Simulation summary

## W₄CoRhAl₆ (P-3m1)
DFT-PBEsol results
density of states within about 0.4 eV of the Fermi energy: 0.464 states/eV per atom

## BaSrScRuO₆ (F-43m)
DFT-r2SCAN results
remark: not the ground state
bulk modulus K: 165 GPa

## C4H3BrN2 (P21/c)
rVV10 results
electron band mass: 4.16 m0

## S (Pnnm)
rev-vdW-DF2 results
electron band mass: 0.60 m0

## SnPbGe₄Si₁₀ (Amm2), biaxial ε∥ = +0.75%, (010) plane
r²SCANh results
calculated minimum direct energy gap: 1.026 eV

## LiTiPtGa (F-43m)
DFT-r2SCAN results
median photon energy of the optical transitions: 2.744 eV

## Hf₅ZrO₃ (R3)
MS-B86bl results
volume: 15 A^3/atom

## MnMo (P4/nmm)
BEEF-vdW results
remark: not the ground state
density of states within about 0.2 eV of the Fermi energy: 1.012 states/eV per atom
mean carrier speed at the Fermi energy: 3.187 10⁵ m/s
spin polarisation in the vicinity of the Fermi level: 32.15 %
maximum site-projected spin moment: 1.775 Bohr magnetons